Within PBEsol, Zr4GaC2(023) surface (Cmcm) is found to have a work function of 3.61 eV.